First-principles data

[r²SCAN] Co4NiPt in Pmmm: unscreened plasma energy of free electrons = 6.33 eV, least unscreened plasma energy over polarisations = 6.04 eV, plasmonic quality −ε1/ε2 at 633 nm = 0.51, sunlight absorbed by an opaque piece = 28 %, daylight through a 10 nm film = 19 %, width of hyperbolic range = 0.00 eV
[r2SCAN+rVV10 shifted to the HSE06 gap] KGaTe₂ in C2/c, monoclinic: refractive index at long wavelengths = 2.45, electronic permittivity = 6.03, refractive index at 589 nm = 2.72, birefringence at long wavelengths = 0.090, birefringence at 589 nm = 0.187, onset of direct absorption at 1 per μm = 2.43 eV